First-principles data

When V₂MoO₈ in Cmm2 (under uniaxial strain of +1% in the [001] direction) is calculated with DFT (PBEsol), the lowest ω_opt(Γ) (< 0 if imaginary) is -117.4 1/cm.